Simulation summary

We ran DFT (r2SCAN) on AgAuF₆ (P312) and found that its single-axis rms displacement u_rms (Ag, 0 K) is 0.042 Å, its single-axis rms displacement u_rms (Au, 0 K) is 0.035 Å and its single-axis rms displacement u_rms (F, 0 K) is 0.072 Å.

We ran DFT (r2SCAN) on SrAu₂F₈ (I4̄) and found that its single-axis rms displacement u_rms (Sr, 0 K) is 0.046 Å, its single-axis rms displacement u_rms (Au, 0 K) is 0.037 Å and its single-axis rms displacement u_rms (F, 0 K) is 0.072 Å.

We ran DFT (r2SCAN) on NaO₃ (Imm2) and found that its single-axis rms displacement u_rms (Na, 0 K) is 0.071 Å and its single-axis rms displacement u_rms (O, 0 K) is 0.076 Å.

When Co3Ru (P-6m2) is calculated with DFT (r2SCAN), the single-axis rms displacement u_rms (Co, 0 K) is 0.041 Å and the single-axis rms displacement u_rms (Ru, 0 K) is 0.032 Å.

When Y₂(CO₃)₃ (I2₁3) is calculated with DFT (r2SCAN), the single-axis rms displacement u_rms (Y, 0 K) is 0.037 Å, the single-axis rms displacement u_rms (C, 0 K) is 0.054 Å and the single-axis rms displacement u_rms (O, 0 K) is 0.066 Å.

We ran r²SCAN+rVV10 on In₂Te₂Se (Cc) and found that its single-axis rms displacement u_rms (In, 0 K) is 0.045 Å, its single-axis rms displacement u_rms (Te, 0 K) is 0.043 Å and its single-axis rms displacement u_rms (Se, 0 K) is 0.053 Å.

When MnSnO₄ (I4̄m2) is calculated with r²SCAN+U, the single-axis rms displacement u_rms (Mn, 0 K) is 0.036 Å, the single-axis rms displacement u_rms (Sn, 0 K) is 0.030 Å and the single-axis rms displacement u_rms (O, 0 K) is 0.057 Å.

When CaIr(BO₃)₂ (R3̄) is calculated with DFT (r2SCAN), the single-axis rms displacement u_rms (Ca, 0 K) is 0.047 Å, the single-axis rms displacement u_rms (Ir, 0 K) is 0.026 Å, the single-axis rms displacement u_rms (B, 0 K) is 0.051 Å and the single-axis rms displacement u_rms (O, 0 K) is 0.055 Å.